Simulation summary

[r2SCAN] Mg2Sb3(BF4)4F9 (P3): electronic part of the relative permittivity at the r²SCAN level = 2.21
[r2SCAN] InSbO3 (Pnma): electronic part of the relative permittivity at the r²SCAN level = 5.43
[r2SCAN] BiPbCs (C2221): electronic part of the relative permittivity at the r²SCAN level = 11.48
[r2SCAN] W3Te2S4 (Fmm2): electronic part of the relative permittivity at the r²SCAN level = 11.55